{"formula": "slab model of the orthorhombic Pca21 ZrO2 (001) surface (free-standing, 6 cation layers)", "case": "1×2 slab, polar direction c, coverage of 2 OH⁻ (positive face) and 2 H⁺ (negative face) per 53 Å² cell, 1 substitutional Si per cell on the Zr sublattice in the negative face's first cation plane", "xc": "one-shot HSE06 on r²SCAN+rVV10 orbitals and geometries", "remark": "not checked against measurements", "silicon doping energy ΔE for film + SiO2 (α-cristobalite) → doped film + ZrO2 (monoclinic) [eV per Si]": -0.666}
{"formula": "freestanding (-111)-oriented monoclinic Hf0.5Zr0.5O2 (P21/c) thin film with a thickness of 6 cation layers", "case": "Hf and Zr in alternate planes, bare, doped with 1 Si for Hf per 44 Å² cell, dopants in the middle layers", "xc": "r²SCAN+rVV10", "remark": "not checked against measurements", "silicon doping energy ΔE for film + SiO2 (α-cristobalite) → doped film + HfO2 (monoclinic) [eV per Si]": 2.104, "abs. change in face-to-face E_vac offset (doped vs. undoped) [eV]": 0.44}
{"formula": "slab model of the orthorhombic Pca21 HfO2 (100) surface (free-standing, 6 cation layers)", "case": "polar axis c, 1×2 cell, bare, doped with 1 Si for Hf per 51 Å² cell, dopants in the middle layers", "xc": "LDA on r²SCAN+rVV10 geometries", "remark": "not checked against measurements; includes the doped film's leaving its phase", "silicon doping energy ΔE for film + SiO2 (α-cristobalite) → doped film + HfO2 (monoclinic) [eV per Si]": 0.330, "abs. change in face-to-face E_vac offset (doped vs. undoped) [eV]": 0.08}